{"formula": "orthorhombic Ba2Zn3Ga", "sg": "Pmm2", "xc": "DFT-PBEsol", "formation energy [eV/atom]": -0.22}